β-gallium oxide (#12), nickel on the gallium site (Ni(Ga)), charge 0, spin 1/2, on the Ga site with 6 O at a mean 2.00 Å, about C1 symmetry, nucleus: Ga with 6 O at 1.90 to 2.12 Å, 3.04 Å from the atom with the most spin | HSE06 (remark: the isotropic part lacks core polarization) | smallest-magnitude principal value of the ⁶⁹Ga hyperfine tensor: -12.3 MHz | ⁶⁹Ga principal hyperfine coupling constant (second largest in magnitude): -12.6 MHz | largest-magnitude principal value of the ⁶⁹Ga hyperfine tensor: -14.2 MHz
wurtzite gallium nitride (#186), gallium on the nitrogen site (Ga(N)), charge +2, spin 1, about C3v symmetry, nucleus: Ga with 3 N at 1.90 to 1.92 Å and 1 Ga at 2.37 Å, 2.37 Å from the atom with the most spin, mean of 3 alike | HSE06 (remark: the isotropic part lacks core polarization) | smallest-magnitude principal value of the ⁶⁹Ga hyperfine tensor: 78.5 MHz | ⁶⁹Ga principal hyperfine coupling constant (second largest in magnitude): 79.4 MHz | largest-magnitude principal value of the ⁶⁹Ga hyperfine tensor: 176 MHz
InGaZnO4 (IGZO) (#10), vacancy on the indium sublattice (V(In)), Ga and Zn ordered in rows, charge -1, spin 1, on the In site with 6 O at a mean 2.19 Å, about C2h symmetry, nucleus: Ga with 5 O at 1.87 to 2.17 Å, 4.8 Å from the atom with the most spin, mean of 4 alike | HSE06 (remark: this charge is never the stable one; the isotropic part lacks core polarization) | smallest-magnitude principal value of the ⁶⁹Ga hyperfine tensor: -1.28 MHz | ⁶⁹Ga principal hyperfine coupling constant (second largest in magnitude): -1.59 MHz | largest-magnitude principal value of the ⁶⁹Ga hyperfine tensor: -1.64 MHz
zinc-blende GaP (F-43m), vacancy of Ga next to a vacancy of P, charge +1, spin 1/2, about Cs symmetry, nucleus: Ga with 4 P at 2.34 to 2.38 Å, 2.35 Å from the atom with the most spin, mean of 2 alike | HSE06 (remark: the isotropic part lacks core polarization) | smallest-magnitude principal value of the ⁶⁹Ga hyperfine tensor: -35.6 MHz | ⁶⁹Ga principal hyperfine coupling constant (second largest in magnitude): -48.0 MHz | largest-magnitude principal value of the ⁶⁹Ga hyperfine tensor: -51.2 MHz
zinc-blende GaAs (F-43m), N on As's site next to a vacancy of Ga, charge -2, spin 1/2, about C1 symmetry, nucleus: Ga with 4 As at 2.47 to 2.50 Å, 5.77 Å from the atom with the most spin | HSE06 (remark: the isotropic part lacks core polarization) | smallest-magnitude principal value of the ⁶⁹Ga hyperfine tensor: 29.9 MHz | ⁶⁹Ga principal hyperfine coupling constant (second largest in magnitude): 32.4 MHz | largest-magnitude principal value of the ⁶⁹Ga hyperfine tensor: 64.9 MHz
alpha-alumina, gallium on the aluminum site (Ga(Al)), charge +1, spin 1/2, about C1 symmetry, nucleus: Ga with 5 O at 1.83 to 2.04 Å, part of the defect, 2.4 Å from the atom with the most spin | HSE06 (remark: the isotropic part lacks core polarization) | smallest-magnitude principal value of the ⁶⁹Ga hyperfine tensor: -52.4 MHz | ⁶⁹Ga principal hyperfine coupling constant (second largest in magnitude): -56.6 MHz | largest-magnitude principal value of the ⁶⁹Ga hyperfine tensor: -57.1 MHz